Calculated properties

According to GGA-PBEsol, In_Ag in Au3Ag2Bi3 [No. 193] (1 out of 8) has an electronic DOS in a window of about ±0.4 eV centered on the Fermi energy of 0.370 states/eV per atom.
According to vdW-DF-C09, Ba3ScHf2O9 [No. 164] has an electronic DOS in a window of about ±0.4 eV centered on the Fermi energy of 0.585 states/eV per atom.
According to GGA-PBEsol, Y_Al^{0} in Y3IrPd2Al3 [No. 157] (27 atoms per supercell) has an electronic DOS in a window of about ±0.4 eV centered on the Fermi energy of 0.699 states/eV per atom.
At the r²SCAN+SOC level, SrMgAg5 [No. 119] shows an electronic DOS in a window of about ±0.4 eV centered on the Fermi energy of 0.344 states/eV per atom.
According to DFT-LDA, v_C^{0} (site 2 of 2) in Zr5C4N [No. 12] (30 atoms per supercell) has an electronic DOS in a window of about ±0.4 eV centered on the Fermi energy of 0.233 states/eV per atom.
According to GGA-PBEsol, a neutral Ti vacancy (site 6 of 7) in Ti7MoCN3 [Cm] (36-atom cell) has an electronic DOS in a window of about ±0.4 eV centered on the Fermi energy of 0.599 states/eV per atom.
According to GGA-PBEsol, ScTiNi5Pd [No. 123] has an electronic DOS in a window of about ±0.4 eV centered on the Fermi energy of 0.792 states/eV per atom and a ΔE_mix vs. P4/mmm ScTiPd6 and P4/mmm ScTiNi6 of 39.27 meV per atom.
According to HSE06 hybrid DFT, Rh_Ru^{0} (site 1 of 3) in Y4Ru3Rh [No. 123] (32 atoms per supercell) has an electronic DOS in a window of about ±0.4 eV centered on the Fermi energy of 0.455 states/eV per atom.